| crystal | space group | system | theory | remark | defect–dislocation interaction energy at defect charge q = +1, with attraction counted as positive [eV] |
|---|---|---|---|---|---|
| Si | Fd-3m | Bi on Si's site at the Lomer edge dislocation, Burgers vector 1/2⟨110⟩, line along ⟨110⟩, glide plane (001), core structure: 5/7 ring, one defect per 15.4 Å of line | dielectric-dependent r2SCAN hybrid on r2SCAN geometries | the same calculation in r2SCAN missed its lab check; the crystal between the cell's cores is strongly sheared | 0.96 |